1. tetragonal Sr2FeO3Br (P4/nmm): r2SCAN+U+rVV10 bulk modulus 57 GPa
2. monoclinic K2BeCl4 (P21/m): r2SCAN+rVV10 field gradient Vzz (Be) 0.072 ×10²¹ V/m², field gradient's asymmetry (Be) 0.38, quadrupole coupling size (Be) 0.092 MHz, highest NQR line (Be) 0.047 MHz
3. monoclinic CsZnCrSe3 (P21/m): HSE06 theoretical least direct gap 1.75 eV
4. tetragonal Sr2CaPd3Sb4 (P-4m2): r2SCAN+rVV10 shear modulus 17.6 GPa, Young's modulus 48.7 GPa, Poisson ratio 0.38, density 6.72 g/cm³, hydrostatic bulk modulus 69.7 GPa, universal anisotropy index 0.33
5. monoclinic HfI2Br2 (P2/c): r2SCAN with spin–orbit coupling valence spin splitting 0.00 meV, valence spin splitting coefficient α 0.00 eV Å, conduction spin splitting 0.00 meV, conduction spin splitting coefficient α 0.00 eV Å
6. trigonal Cs3TlCo2F8 (P-3m1): r2SCAN+U electron mass (in the ab plane) 7.3 m_e, electron mass (along c) 11 m_e
7. Y3AgAl3Sn2 (P-62m): r²SCAN (remark: metallic, and in good metals electrons carry most of the heat) bulk over shear modulus 1.88, longitudinal sound speed 4.82 km/s, transverse sound speed 2.69 km/s, mean sound speed 3.00 km/s, Debye temperature 316 K, minimum lattice thermal conductivity 0.71 W/(m K)
8. monoclinic LaPd3As2 (C2/m): r²SCAN volume 18.7 Å³/atom
9. trigonal Rb2RhAgH6 (P-3m1): HSE06 theoretical band gap 3.37 eV
10. tetragonal HfMnAl2 (P4/mmm): r²SCAN states at the Fermi level 0.37 per eV per atom
11. monoclinic C6H12N2O8S3Zn (P21): r2SCAN+rVV10 mean Bader basin volume (N) 14.0 Å³, mean Bader basin volume (H) 2.9 Å³, mean Bader basin volume (Zn) 8.9 Å³, mean Bader basin volume (C) 7.3 Å³, mean Bader basin volume (O) 16.0 Å³, mean Bader basin volume (S) 22.3 Å³
12. cubic Ba4AgSn3O12 (Im-3m): r²SCAN net magnetic moment 0.00 μB/atom
13. tetragonal Mg4Pt5Zn (P4/mmm): r²SCAN plasma frequency 6.86 eV, rms Fermi velocity 11.7 ×10⁵ m/s, resistivity times mean free path 13.1 ×10⁻¹⁶ Ω m², lowest plasma frequency 6.70 eV, highest plasma frequency 6.94 eV, resistivity times mean free path along best axis 13.0 ×10⁻¹⁶ Ω m²
14. cubic Cs2CuScBr6 (Fm-3m): r2SCAN+rVV10 mean Bader basin volume (Cs) 35.8 Å³, mean Bader basin volume (Cu) 13.1 Å³, mean Bader basin volume (Sc) 10.5 Å³, mean Bader basin volume (Br) 34.3 Å³
15. hexagonal Ta6CrGa2 (P-62m): r²SCAN mean interband ε2 from 800 to 2500 nm 35
16. monoclinic SnV2Cl6 (C2/m): r2SCAN+U+rVV10 volume 24.6 Å³/atom